Computed values

compound  system  theory  remark  Fermi level above the 4H-SiC VBM at which charge states +2 and +1 have equal formation energy [eV]
C dangling bond (backed by three Si) with added NH2 near the interface of SiO2 on the polar faces of 4H-SiC  at a depth of 0.9 Å in 4H-SiC, measured from interface 2 between its C face (000-1) and SiO2  HISS  one site in one model; one charge is only metastable; a lower structure may be missing; the same calculation in HSE06 missed its lab check  -0.32